DFT results

We ran RPBE//r2SCAN+rVV10 on the reaction Al* + 3 F* + HBr(g) → Al vacancy + AlF2Br(g) + HF(g) at a top Al atom (originally bonded to 5 F) on amorphous AlF3 (1.39 nm² cell) (remark: r2SCAN+rVV10 missed its lab check on which materials etch; one site of one small amorphous model) and found that its energy of the overall reaction per atom removed is 2.62 eV.
We ran rev-vdW-DF2//r2SCAN+rVV10 on the reaction Ni* + 2 Cl* + 2 H(Me2amd)(g) → Ni vacancy + Ni(Me2amd)2(g) + 2 HCl(g) (Me2amd = N,N'-dimethylacetamidinate) at a top Ni atom (originally bonded to 5 Cl) on NiCl2(10-14) (1.44 nm² cell) (remark: r2SCAN+rVV10 missed its lab check on which materials etch; its electronic state is in doubt) and found that its energy of the overall reaction per atom removed is 2.67 eV.
When the reaction Hf* + 4 Cl* + NMe3(g) → Hf vacancy + HfCl4(NMe3)(g) at a top Hf atom (originally bonded to 4 O and 3 Cl) on chlorinated monoclinic HfO2(-111), with 9.2 Cl per nm² (1.31 nm² cell) is calculated with rev-vdW-DF2//r2SCAN+rVV10 (remark: not checked against measurements; includes the strain of a crowded layer; may include a rearrangement of the surface), the energy of the overall reaction per atom removed is -0.15 eV.
When the etch reaction 1/2 Al2O3(s) + 3 H(Me2amd)(g) → Al(Me2amd)3(g) + 1.5 H2O(g) (Me2amd = N,N'-dimethylacetamidinate) of Al<sub>2</sub>O<sub>3</sub>(s) (R-3c) is calculated with ωB97M-V//r2SCAN+rVV10 (remark: only r2SCAN+rVV10 has a lab check's verdict), the energy of the overall reaction per atom removed is 1.92 eV.